rev-vdW-DF2 run on trigonal phosphorus in P-3m1, no. 164, 2D sheet, 3 layers finished: ionisation energy = 5.5 eV
HSEsol run on Na2TiO3, (001) film, about 8 Å thick, with Ag for the outermost Na finished: ionisation energy = 7.0 eV
DFT (r2SCAN) run on ordered Hf0.8Zr0.2Se1.6Te0.4, neutral Zr-on-Hf antisite (site 2 of 4) in a sheet, 30-atom cell (remark: doubtful: the cell may not be fully relaxed) finished: ionisation energy = 5.1 eV
GAM run on orthorhombic ordered InP0.5As0.5(100) slab in Pca2_1, no. 29, 10.9 Å film finished: ionisation energy = 4.9 eV
hybrid DFT (HSE06) run on cubic Mg2RuH6(111) slab in Fm-3m, no. 225, 7.6 Å film finished: ionisation energy = 6.1 eV
TASK run on monoclinic InGa2Te2Se in Cm, no. 8, 2D sheet, 2 layers finished: ionisation energy = 5.2 eV
HSE12s run on stannite copper cadmium germanium sulfide(100) slab, 13.6 Å film finished: ionisation energy = 6.7 eV
DFT (r2SCAN) run on half-Heusler ScNiBi(110) slab, 8.7 Å film finished: ionisation energy = 3.8 eV
HLE16 run on trigonal ordered In0.5Al0.5As0.5Sb0.5(11-20) slab in P3m1, no. 156, 10.8 Å film finished: ionisation energy = 5.9 eV
hybrid DFT (HSE06) run on tetragonal Rb2TeCl2Br4(101) slab in I4/m, no. 87, 12.2 Å film finished: ionisation energy = 6.6 eV
HISS run on trigonal ordered BaCd0.5Zn0.5OS(11-20) slab in P3m1, no. 156, 10.2 Å film finished: ionisation energy = 5.5 eV
vdW-DF2 run on monoclinic ordered InSe0.75S0.25 in P2/m, no. 10, 2D sheet, 2 layers finished: ionisation energy = 6.0 eV
hybrid DFT (HSE06) run on CsRbHOCl in Cm, (010) surface, 10.8 Å film finished: ionisation energy = 5.0 eV
DFT (r2SCAN) run on tetragonal Ba2TiSe4(100) slab in I4/mmm, no. 139, 12.3 Å film (remark: doubtful: the cell's symmetry or starting geometry may have kept it from a lower structure) finished: ionisation energy = 4.4 eV
rVV10 run on monoclinic ordered Hf0.5Ti0.5SSe in C2/m, no. 12, 2D sheet, 1 layer finished: ionisation energy = 5.7 eV
hybrid DFT (HSE06) run on rhombohedral LiSn3BiTe5(11-20) slab in R3m, no. 160, 4.4 Å film finished: ionisation energy = 5.1 eV